Calculations on a Hf atom (bonded to 5 O at 1.97 to 2.29 Å and 1 N at 2.75 Å; bonded to the added N; 2.7 Å into the monoclinic HfO2(001) from the electrode's outer plane) at interstitial N (0.4 Å outside the electrode's outer plane) in a stack of monoclinic HfO2(001) between Ti3AlC(001) electrodes with r2SCAN ΔSCF (remark: atoms' shifts narrowly missed their lab check; one small model of the interface; the stack's own moments are left out; without the defect, a final state screened by an electron from the metal, up to 1 eV under the poorly screened one; a final state screened by an electron from the metal, up to 1 eV under the poorly screened one; the frozen core made Hf's shifts 21% too large in test molecules) yield a Hf 4f chemical shift relative to the same atom in the absence of the defect of 0.29 eV.
Calculations on a Hf atom (bonded to 5 O at 1.97 to 2.29 Å and 1 F at 2.10 Å; bonded to the added F; 3.0 Å into the monoclinic HfO2(010) from the electrode's outer plane) at interstitial F (2.6 Å into the monoclinic HfO2(010) from the electrode's outer plane) in a stack of m-HfO2(010) with TiN(001) top and bottom electrodes and 3.7 additional O atoms per nm² with LAK ΔSCF on r2SCAN geometries (remark: atoms' shifts narrowly missed their lab check; one small model of the interface; includes a wider rearrangement of the stack; the frozen core made Hf's shifts 21% too large in test molecules) yield a Hf 4f chemical shift relative to the same atom in the absence of the defect of -0.22 eV.
Calculations on a Hf atom (bonded to 6 O at 1.97 to 2.26 Å; bonded to the added O; 0.3 Å into the amorphous SiO2 from the SiO2/HfO2 interface nearest the channel's lower face) at interstitial O (charge -2; 0.8 Å into the amorphous HfO2 from the SiO2/HfO2 interface nearest the channel's lower face) in a stack of HfO2 on Si(110) with an interfacial SiO2 layer with r2SCAN ΔSCF on HSE06 geometries (remark: atoms' shifts narrowly missed their lab check; one small model of the interface; includes a wider rearrangement of the stack; a final state kept from drawing electrons into an empty level; the frozen core made Hf's shifts 21% too large in test molecules; includes this model's interface dipole) yield a Hf 4f XPS peak shift toward higher binding energy from the average position inside the amorphous HfO2 before the defect is introduced of -0.26 eV.
With r2SCAN ΔSCF, we obtain for a carbon–sulfur defect pair (C_O–S_O) in monoclinic HfO2 (charge -2, on the O site with 4 Hf at 2.14 to 2.25 Å and the O site with 3 Hf at 2.04 to 2.14 Å, atom: Hf with 1 C at 2.09 Å, 5 O at 2.12 to 2.27 Å and 1 S at 2.39 Å, 2.1 Å from the defect) (remark: such values missed their lab check, which had only other elements; the frozen core may make Hf's shifts 10 to 20% too large) a Hf 4f binding energy shift with respect to the pristine bulk of -1.67 eV, an initial-state Hf 4f binding-energy shift with respect to the pristine crystal of -1.23 eV and a final-state term of the Hf 4f CLS (referenced to the defect-free bulk) of -0.44 eV.
Calculations on germanium at the hafnium position (Ge_Hf) in monoclinic HfZrO4 [Pc, No. 7] (polar orthorhombic phase, Hf and Zr in alternate (001) planes, charge 0, atom: Hf with 7 O at 2.01 to 2.30 Å, 3.7 Å from the defect) with PBEsol ΔSCF on r2SCAN geometries (remark: such values missed their lab check, which had only other elements; the frozen core may make Hf's shifts 10 to 20% too large) yield a Hf 4f binding energy shift with respect to the pristine bulk of -0.26 eV.
Calculations on a Hf atom (bonded to 6 O at 1.95 to 2.59 Å; 4.6 Å from the defect's centre; 1.7 Å into the amorphous HfO2 from the interface) at interstitial H (charge +1; 1.7 Å into the amorphous SiO2 from the interface) in a stack of a-HfO2/a-SiO2 stack with r2SCAN ΔSCF on HSE06 geometries (remark: atoms' shifts narrowly missed their lab check; one small model of the interface; the frozen core made Hf's shifts 21% too large in test molecules) yield a Hf 4f XPS peak shift toward higher binding energy from the average position inside the amorphous HfO2 before the defect is introduced of 0.49 eV.
With HSE06 ΔSCF, we obtain for a Hf atom (bonded to 5 O at 2.03 to 2.31 Å; 2.1 Å from the defect's centre; 2.8 Å into the amorphous HfO2 from the interface) at an O vacancy (charge -1; spin moment 1 μB; 1.7 Å into the amorphous HfO2 from the interface) in a stack of a-HfO2/a-Al2O3 stack (remark: atoms' shifts narrowly missed their lab check; one small model of the interface; the mean of any spin-split line; includes a wider rearrangement of the stack; the frozen core made Hf's shifts 21% too large in test molecules) a Hf 4f chemical shift relative to the same atom in the absence of the defect of -1.64 eV.
With PBEsol ΔSCF on HSE06 geometries, we obtain for a Hf atom (bonded to 6 O at 2.11 to 2.34 Å; 2.0 Å from the defect's centre; 4.0 Å into the orthorhombic Hf0.5Zr0.5O2 from the interface) at an O vacancy (charge 0; 3.0 Å into the orthorhombic Hf0.5Zr0.5O2 from the interface) in a stack of orthorhombic Hf0.5Zr0.5O2(100)/amorphous SiO2 stack (remark: atoms' shifts narrowly missed their lab check; one small model of the interface; the alloy is an ordered stand-in; the frozen core made Hf's shifts 21% too large in test molecules) a Hf 4f chemical shift relative to the same atom in the absence of the defect of -0.36 eV, a Hf 4f ΔBE, initial-state part (with defect minus without, same atom) of 0.10 eV and a final-state contribution to the Hf 4f core-level shift relative to the same atom without the defect of -0.46 eV.